DFT results

[r2SCAN meta-GGA] AgIn3Mn3PdRh4 (space group P2_1), (001) facet: work function = 4.56 eV
[r2SCAN meta-GGA] zirconium digermanide (space group P6_222), (0001) facet: work function = 3.52 eV
[r2SCAN meta-GGA] Au2Pd (space group Immm), (031) facet: work function = 5.24 eV
[r2SCAN+rVV10] Ag2SbY5 (space group I4/mcm), (100) facet: work function = 3.21 eV